Simulation summary

Calculations on La4BiSe3 in Pmmm with r2SCAN+rVV10 yield a bulk elastic modulus of 68 GPa.

Calculations on Hg2MgCs2Te4 in No. 72 with r2SCAN yield a bulk elastic modulus of 15 GPa.

Calculations on Pa2CBr in No. 166 with r2SCAN+rVV10 yield a bulk elastic modulus of 105 GPa.

With r2SCAN+rVV10, we obtain for HfCr2O8 in No. 2 a bulk elastic modulus of 38 GPa.